Simulation summary

Task: estimate the r2SCAN+rVV10 result for the reaction O-Sn(NMe2)3* → O-SnH(NMe2)2* + MeN=CH2 (β-hydride elimination; following O-H* + Sn(NMe2)4 → O-Sn(NMe2)3* + HNMe2; the grafted Sn is bonded to one O of the surface) on SiO2(101) surface (α-cristobalite) bearing 4.9 OH/nm² as single silanols (1.63 nm² cell).
Answer: R(Sn-H) in the transition-state geometry, new bond 1.96 Å, TS bond length of the C–H bond that is cleaved 1.84 Å, TS bond length of the Sn–N bond that is cleaved 2.22 Å and lower bound on the imaginary frequency of the transition state 670 cm⁻¹